crystal	method	remark	result
amorphous Si0.38Al0.37P0.25O1.94	r2SCAN+rVV10	a learned potential made the glass	density ρ 2.472 g/cm3; Young's modulus 70.551 GPa; average cation coordination number 4.073; bond length (mean) 1.652 Å; formation energy -2.886 eV atom⁻¹
amorphous Nb0.35Si0.07Te0.58O2.17	r2SCAN+rVV10	a learned potential made the glass	density ρ 4.98 g/cm3
amorphous indium tin gallium oxide (Sn/(In+Sn+Ga) = 0.45, Ga/(In+Sn+Ga) = 0.07)	r2SCAN+rVV10	a learned potential made the glass	density ρ 6.66 g/cm3
amorphous Fe59Co21Zr13Ga7	r²SCAN	a learned potential made the glass	density ρ 7.735 g/cm3; average atomic coordination 12.49; bond length (mean) 2.666 Å; formation energy 0.000 eV atom⁻¹
amorphous Ga22S30Se27Te21	r2SCAN+rVV10	a learned potential made the glass	density ρ 4.32 g/cm3
amorphous Hf0.47Zr0.4Ti0.13Ox	r2SCAN+rVV10	a learned potential made the glass	density ρ 7.439 g/cm3; Young's modulus 152.403 GPa; average cation coordination number 6.565; bond length (mean) 2.106 Å; formation energy -3.657 eV atom⁻¹
amorphous N0.4Cu0.32Ta0.28	r²SCAN	a learned potential made the glass	density ρ 9.819 g/cm3; average atomic coordination 7.560; bond length (mean) 2.458 Å; formation energy -0.519 eV atom⁻¹
amorphous S0.494Se0.266Si0.16Ge0.08	a learned potential	-	density ρ 2.458 g/cm3; atomic density 31.399 atoms/nm³; average coordination number Z 2.492
amorphous Se0.57As0.34In0.09	r2SCAN+rVV10	a learned potential made the glass	density ρ 4.678 g/cm3; Young's modulus 17.725 GPa; average atomic coordination 2.697; bond length (mean) 2.508 Å; formation energy -0.145 eV atom⁻¹
amorphous Se0.53S0.26Ge0.13Te0.08	r2SCAN+rVV10	a learned potential made the glass	density ρ 3.81 g/cm3
amorphous indium zinc oxide (Zn/(In+Zn) = 0.44)	r2SCAN+rVV10	a learned potential made the glass	density ρ 6.39 g/cm3
amorphous Ti0.79Pb0.21Ox	r2SCAN+rVV10	a learned potential made the glass	density ρ 5.117 g/cm3; Young's modulus 92.760 GPa; average cation coordination number 5.761; bond length (mean) 2.099 Å; formation energy -3.016 eV atom⁻¹
amorphous Al0.66Si0.34O1.67	a learned potential	-	density ρ 2.665 g/cm3; atomic density 79.235 atoms/nm³; average cation coordination number 4.260
amorphous Si0.5B0.25Na0.25O1.5	r2SCAN+rVV10	a learned potential made the glass; the cells have voids	density ρ 2.20 g/cm3
amorphous Bi0.54Ti0.27Zn0.19O1.54	r2SCAN+rVV10	a learned potential made the glass	density ρ 7.191 g/cm3; Young's modulus 63.361 GPa; average cation coordination number 5.168; bond length (mean) 2.145 Å; formation energy -1.983 eV atom⁻¹
amorphous La0.71Ti0.15Y0.14O1.58	r2SCAN+rVV10	a learned potential made the glass	density ρ 5.79 g/cm3
amorphous Te0.74Ge0.2Se0.06	r2SCAN+rVV10	a learned potential made the glass	density ρ 5.32 g/cm3
amorphous silicon aluminum barium oxynitride (Si0.66Al0.26Ba0.08O1.01N0.52)	r2SCAN+rVV10	a learned potential made the glass	density ρ 3.00 g/cm3
amorphous Si88Al12 oxynitride with 74% N	r2SCAN+rVV10	a learned potential made the glass	density ρ 2.941 g/cm3; Young's modulus 205.309 GPa; average cation coordination number 4.045; bond length (mean) 1.738 Å; formation energy -1.526 eV atom⁻¹
amorphous Hf0.57Zr0.23Ta0.15Si0.05O2.08	r2SCAN+rVV10	a learned potential made the glass	density ρ 8.097 g/cm3; Young's modulus 135.911 GPa; average cation coordination number 6.286; bond length (mean) 2.084 Å; formation energy -3.559 eV atom⁻¹
amorphous silicon aluminum oxynitride (Si0.93Al0.07O1.045N0.614)	r2SCAN+rVV10	a learned potential made the glass	density ρ 2.593 g/cm3; Young's modulus 133.555 GPa; average cation coordination number 3.996; bond length (mean) 1.685 Å; formation energy -2.170 eV atom⁻¹
amorphous Ge0.35Te0.33Sb0.32	r2SCAN+rVV10	a learned potential made the glass	density ρ 5.73 g/cm3
amorphous Se0.51Sb0.4P0.09	r2SCAN+rVV10	a learned potential made the glass	density ρ 5.09 g/cm3
amorphous Hf80Zr20 oxide	r2SCAN+rVV10	a learned potential made the glass	density ρ 8.575 g/cm3; Young's modulus 149.323 GPa; average cation coordination number 6.478; bond length (mean) 2.113 Å; formation energy -3.698 eV atom⁻¹
amorphous silicon yttrium oxynitride (Si0.7Y0.3O1.105N0.497)	r2SCAN+rVV10	a learned potential made the glass	density ρ 3.55 g/cm3
amorphous silicon aluminum yttrium oxynitride (Si0.54Al0.24Y0.22O1.332N0.292)	r2SCAN+rVV10	a learned potential made the glass	density ρ 3.28 g/cm3
amorphous In0.62Sn0.24W0.14O1.83	r2SCAN+rVV10	a learned potential made the glass	density ρ 6.918 g/cm3; Young's modulus 103.382 GPa; average cation coordination number 5.751; bond length (mean) 2.102 Å; formation energy -1.870 eV atom⁻¹
amorphous Al0.76Si0.16Y0.08Ox	r2SCAN+rVV10	a learned potential made the glass	density ρ 3.242 g/cm3; Young's modulus 129.097 GPa; average cation coordination number 4.607; bond length (mean) 1.840 Å; formation energy -3.229 eV atom⁻¹
amorphous Si71Al20Mg9 oxide	r2SCAN+rVV10	a learned potential made the glass	density ρ 2.341 g/cm3; Young's modulus 69.176 GPa; average cation coordination number 4.042; bond length (mean) 1.685 Å; formation energy -2.998 eV atom⁻¹
amorphous Si64Al36 oxynitride with 55% N	r2SCAN+rVV10	a learned potential made the glass	density ρ 2.97 g/cm3
amorphous Se0.85Ga0.15	a learned potential	-	density ρ 4.245 g/cm3; atomic density 32.950 atoms/nm³; average coordination number Z 2.381
amorphous Al78Ta15La7 oxide	r2SCAN+rVV10	a learned potential made the glass	density ρ 4.572 g/cm3; Young's modulus 138.862 GPa; average cation coordination number 5.018; bond length (mean) 1.920 Å; formation energy -3.237 eV atom⁻¹